DFT results

r2SCAN+rVV10 gives pristine rutile TiO2(110) after adsorption of 1.7 HCl/nm² (1.15 nm² surface cell) (remark: sensitive to the slab's thickness) a mean atoms-in-molecules (AIM) charge by Bader partitioning for added H with O coordination number 1 of 0.62 e and a mean H-O bond length for added hydrogen bonded to 1 O of 0.969 angstrom. r2SCAN+rVV10 gives S adsorbed on clean Cu(111), coverage 6.1 nm⁻² (0.66 nm² surface cell) an avg. Bader charge of S(ads) (fcc hollow, bound to 3 Cu) of -0.57 e and an average distance between an added S atom in an fcc hollow and its 3 bonded Cu neighbors of 2.195 angstrom. r2SCAN+rVV10 predicts that a rearranged form of bare monoclinic HfO2(001), after replacing 8.5 O per nm² by S (1.05 nm² surface cell) (remark: a rebuilt layer, which a real surface needn't reach) has a mean atoms-in-molecules (AIM) charge by Bader partitioning for added S with Hf coordination number 2 of -1.06 e and a mean S-Hf bond length for added sulfur bonded to 2 Hf of 2.413 angstrom. r2SCAN+rVV10 predicts that O adsorbed on clean Al(111), coverage 3.6 nm⁻² (0.83 nm² surface cell) has an avg. Bader charge of O(ads) (fcc hollow, bound to 3 Al) of -1.82 e and an average distance between an added O atom in an fcc hollow and its 3 bonded Al neighbors of 1.824 angstrom.